Simulation summary

Ag2SnSeS2 [Cmc21] / r2SCAN + spin-orbit coupling (remark: The undoped crystal's own electrons and holes change the coefficient by 10 μV/K or more up to 10¹⁹ per cm³ at 600 K and up to 10²⁰ at 900 K, and the second set's often at heavier doping and lower temperature too. Those values, of which some even have their sign reversed, hang on the gap, and on giving electrons and holes the same relaxation time. r2SCAN usually makes a gap too narrow. HSE06 gives these bands a gap of 1.04 eV) / undoped electrical conductivity over relaxation time at 300 K 0.00038 ×10¹⁸ per Ω m s / undoped electrical conductivity over relaxation time at 600 K 0.085 ×10¹⁸ per Ω m s / undoped electrical conductivity over relaxation time at 900 K 0.58 ×10¹⁸ per Ω m s
Zr2TiNi3PdAs4 [Pm] / HSE06 + spin-orbit coupling / undoped electrical conductivity over relaxation time at 300 K 20 ×10¹⁸ per Ω m s / undoped electrical conductivity over relaxation time at 600 K 22 ×10¹⁸ per Ω m s / undoped electrical conductivity over relaxation time at 900 K 25 ×10¹⁸ per Ω m s
In2Te2Se [I41md] / HSE06 + spin-orbit coupling / undoped conductivity σ along lattice vector a divided by scattering time τ at 900 K 0.00013 ×10¹⁸ per Ω m s / intrinsic c-axis conductivity per unit relaxation time (σc/τ) at T = 900 K 5.4e-05 ×10¹⁸ per Ω m s
BaSn2S3 [P21/m] / HSE06 + spin-orbit coupling / undoped electrical conductivity over relaxation time at 900 K 6.5e-05 ×10¹⁸ per Ω m s